{"formula": "AlNaSi₂O₆ jadeite(110) slab", "case": "O termination above AlO", "xc": "DFT (r2SCAN)", "surface energy γ [J/m2]": 0.9}
{"formula": "δ-Al₃Ni₂(0001) slab", "case": "Al termination above Ni", "xc": "DFT (r2SCAN)", "surface energy γ [J/m2]": 1.9}
{"formula": "wurtzite-stannite MgCu₂SiSe₄(120) slab", "case": "CuSe termination above MgSe and Se", "xc": "DFT (r2SCAN)", "surface energy γ [J/m2]": 0.3}
{"formula": "Fe₂Er₂Si₂C(20-1) slab", "sg": "C2/m, #12", "case": "ErSi termination above Fe", "xc": "DFT (r2SCAN)", "surface energy γ [J/m2]": 1.4}
{"formula": "bismuth disulfide(100) slab", "sg": "P2₁, #4", "case": "Bi termination above S", "xc": "r2SCAN+rVV10", "surface energy γ [J/m2]": 0.6}
{"formula": "trigonal strontium digermanide(0001) slab", "case": "a half-occupied layer of Sr termination above Ge", "xc": "DFT (r2SCAN)", "surface energy γ [J/m2]": 0.9}